Simulation summary

We ran HISS on TaS2 [R-3m] and found that its density of states N(E) averaged over approximately EF ± 0.4 eV is 0.382 states/eV per atom.
We ran DFT-HSE06 on NbCo5 [F-43m] (remark: doubtful: the run may have ended in a false, metastable or unconverged electronic or spin state) and found that its density of states N(E) averaged over approximately EF ± 0.4 eV is 0.582 states/eV per atom, its spin polarization near the Fermi level is -42.72 % and its maximum atom-resolved spin moment is 2.000 μ_B.
We ran DFT-PBEsol on the neutral V_Sc defect in ScMo5 [Cmmm] (cell size N_atoms = 36) and found that its density of states N(E) averaged over approximately EF ± 0.4 eV is 0.761 states/eV per atom.
When Pd substituting for Pt in Pt2NiGa [P4/mmm] (1 in 16) is calculated with DFT-r2SCAN, the density of states N(E) averaged over approximately EF ± 0.4 eV is 0.543 states/eV per atom, the spin polarization near the Fermi level is -47.63 %, the M_tot per cell is 7.23 μ_B and the maximum atom-resolved spin moment is 0.721 μ_B.
We ran SG4 on the neutral C_i defect in HfTa2Nb2C5 [C2/m] (cell size N_atoms = 30) and found that its density of states N(E) averaged over approximately EF ± 0.4 eV is 0.301 states/eV per atom.
We ran DFT-PBEsol on the Li_Ga defect in HfMn4Ga [F-43m] (1/4 substitution) and found that its density of states N(E) averaged over approximately EF ± 0.4 eV is 1.257 states/eV per atom, its spin polarization near the Fermi level is 1.84 %, its M_tot per cell is 0.427 μ_B and its maximum atom-resolved spin moment is 0.227 μ_B.
We ran DFT-r2SCAN on ordered AlTe0.25S0.75 [Pm-3m] and found that its density of states N(E) averaged over approximately EF ± 0.4 eV is 0.323 states/eV per atom.
We ran optPBE-vdW on the In_Si defect (5-fold site) in Ca2Pt4GaSi3 [C222] (1/9 substitution) and found that its density of states N(E) averaged over approximately EF ± 0.4 eV is 0.432 states/eV per atom.